First-principles data

With harmonic transition-state theory on RPBE//rev-vdW-DF2, we obtain for ring-opening reaction of cyclo[CH(O)CHCHCHCH]* to adsorbed CHCHCHCH(CH)O over Mo(111) a log10 of the forward rate constant in s⁻¹ (200 °C) of 1.7, a log10 of the forward rate constant in s⁻¹ (300 °C) of 3.7, a log10 of the forward rate constant in s⁻¹ (400 °C) of 5.1 and a log10 of the backward rate constant in s⁻¹ (300 °C) of 4.4. With harmonic transition-state theory on RPBE//rev-vdW-DF2, we obtain for dissociation of adsorbed cyclo[C(CC)CHCHC(CH2)CHCH] into cyclo[C(CC)CHCHC(CH)CHCH]* and H* on Ru(0001) a log10 of the forward rate constant in s⁻¹ (200 °C) of 6.8, a log10 of the forward rate constant in s⁻¹ (300 °C) of 7.8, a log10 of the forward rate constant in s⁻¹ (400 °C) of 8.6 and a log10 of the backward rate constant in s⁻¹ (300 °C, per site at unit coverages) of 7.7. With harmonic transition-state theory on RPBE//rev-vdW-DF2, we obtain for the surface reaction AlH2Cl_ads → AlHCl_ads + H_ads on single-crystal Ir(111) (remark: a bond is so stretched that an adsorbate may be little more than its pieces) a log10 of the forward rate constant in s⁻¹ (200 °C) of 12.0, a log10 of the forward rate constant in s⁻¹ (300 °C) of 12.2, a log10 of the forward rate constant in s⁻¹ (400 °C) of 12.4 and a log10 of the backward rate constant in s⁻¹ (300 °C, per site at unit coverages) of 12.5. With harmonic transition-state theory on r2SCAN+rVV10//rev-vdW-DF2, we obtain for the reaction RhCp(CO)2* + O* → Rh(CO)2* + cyclo[CH(O)CHCHCHCH]* on Rh(111) precovered with 5.1 O per nm² (surface cell area 1.57 nm²) (remark: the same calculation in rev-vdW-DF2 missed its lab check on clean surfaces' barriers; the barrier may be too low, as DFT didn't follow the whole path; DFT didn't follow the whole path; the slab's lower magnetic state isn't used; may be too fast, as any rise to the separated fragments isn't counted) a log10 of the forward rate constant in s⁻¹ (200 °C, per site at unit coverages) of -12.5, a log10 of the forward rate constant in s⁻¹ (300 °C, per site at unit coverages) of -7.9 and a log10 of the forward rate constant in s⁻¹ (400 °C, per site at unit coverages) of -4.8. Calculations on the reaction SiH4* → SiH3* + H* on Ni/Si-terminated NiSi(111) precovered with 1.9 acac per nm² (1.54 nm² cell, acac: acetylacetonate) with harmonic transition-state theory on optB88-vdW//rev-vdW-DF2 (remark: the same calculation in rev-vdW-DF2 missed its lab check on clean surfaces' barriers) yield a log10 of the forward rate constant in s⁻¹ (200 °C) of 8.7, a log10 of the forward rate constant in s⁻¹ (300 °C) of 9.2, a log10 of the forward rate constant in s⁻¹ (400 °C) of 9.5, a log10 of the backward rate constant in s⁻¹ (300 °C, per site at unit coverages) of 1.9 and a log10 of the reaction probability per collision from the gas (300 °C, if the layer doesn't block it) of -1.8. Calculations on the transfer of one nitrogen atom from adsorbed MoNCl3 to the Mo/N-terminated β-Mo2N(001) surface to leave adsorbed MoCl3 with harmonic transition-state theory on r2SCAN+rVV10//rev-vdW-DF2 (remark: the same calculation in rev-vdW-DF2 missed its lab check on barriers; a lower path, on which other bonds change too, may exist; a much lower path may exist) yield a log10 of the forward rate constant in s⁻¹ (200 °C) of -4.8, a log10 of the forward rate constant in s⁻¹ (300 °C) of -1.6, a log10 of the forward rate constant in s⁻¹ (400 °C) of 0.6 and a log10 of the backward rate constant in s⁻¹ (300 °C, per site at unit coverages) of 2.1.